[DFT-LDA] Be2CuGaTe4 [I-42m]: theoretical widest gap near the Fermi level = 0.840 eV, theoretical gap between filled and empty levels = 0.840 eV